Within vdW-DF-cx, trigonal W13TaTi4 (space group P3m1, trigonal) (small pair separation) is found to have a density of states within about 0.4 eV of the Fermi level of 0.789 states/eV per atom.

Within DFT (PBEsol), RhPtGe (space group F-43m) is found to have a density of states within about 0.4 eV of the Fermi level of 0.377 states/eV per atom.

The point defect Hf_{Ir} in hexagonal Al3Ir (space group P63/mmc, hexagonal) (x_Hf = 25%) was studied in LAK, where its density of states within about 0.4 eV of the Fermi level equals 0.293 states/eV per atom.

The neutral point defect Va_{Si} (9-fold site) in hexagonal ZrCo6Si4 (space group P-6m2, hexagonal) (33 atoms/cell) was studied in HSE06 hybrid DFT, where its density of states within about 0.4 eV of the Fermi level equals 0.289 states/eV per atom.

Within r2SCAN meta-GGA, a neutral Al-on-Ru antisite in RuNi2Al3 (space group P-3m1) (36-atom cell) is found to have a density of states within about 0.4 eV of the Fermi level of 0.444 states/eV per atom.

Within DFT (PBEsol), the neutral point defect Va_{Rh} (14-fold site) in tetragonal Al2CuRh3 (space group P4/mmm, tetragonal) (24 atoms/cell) is found to have a density of states within about 0.4 eV of the Fermi level of 0.529 states/eV per atom.

triclinic Sn3SbBi3 (space group P-1, triclinic) was studied in DFT (PBEsol), where its density of states within about 0.4 eV of the Fermi level equals 0.537 states/eV per atom.

Within HSEsol, indium antimonide-IV (space group Cmcm, orthorhombic) (remark: doubtful) is found to have a density of states within about 0.4 eV of the Fermi level of 0.279 states/eV per atom.

The neutral point defect Mo_{Se} (site 2 of 4) in hexagonal MoW2TaSe8 (space group P-6m2, hexagonal) (36 atoms/cell) was studied in r2SCAN meta-GGA, where its density of states within about 0.4 eV of the Fermi level equals 0.376 states/eV per atom.

Within HISS, monoclinic AlWO4 (space group P21/c, monoclinic) is found to have a density of states within about 0.4 eV of the Fermi level of 0.217 states/eV per atom.

orthorhombic Ga4Cu2EuBa (space group Amm2, orthorhombic) was studied in DFT (PBEsol), where its density of states within about 0.4 eV of the Fermi level equals 1.139 states/eV per atom, its spin polarisation near the Fermi level equals 61.19 %, its shear modulus (Hill average) equals 26.18 GPa, its Young's modulus (Hill average) equals 68.09 GPa, its highest zone-centre vibration of the computed cell equals 225.9 cm⁻¹ and its largest spin moment on one atom equals 6.815 μB.

LaThPt4Si4 (space group C2/m) was studied in r2SCAN+rVV10, where its density of states within about 0.4 eV of the Fermi level equals 0.519 states/eV per atom.

cubic IrBaGe (space group P213, cubic) was studied in DFT (PBEsol), where its density of states within about 0.4 eV of the Fermi level equals 0.628 states/eV per atom, its shear modulus (Hill average) equals 14.47 GPa, its Young's modulus (Hill average) equals 40.80 GPa, its elastic constant C11 equals 91.47 GPa, its elastic constant C12 equals 68.11 GPa and its elastic constant C44 equals 16.69 GPa.

Within HISS, orthorhombic GaZnSr (space group Imm2, orthorhombic) is found to have a density of states within about 0.4 eV of the Fermi level of 0.330 states/eV per atom.

Within DFT (PBEsol), monoclinic NdP5 (space group P21/m, monoclinic) (remark: doubtful: the result may owe much to the strain of another method's geometry) is found to have a density of states within about 0.4 eV of the Fermi level of 0.943 states/eV per atom.

The neutral point defect Va_{O} in orthorhombic Zr6NO2 (space group Pnnm, orthorhombic) (36 atoms/cell) was studied in HSE06 hybrid DFT, where its density of states within about 0.4 eV of the Fermi level equals 0.393 states/eV per atom.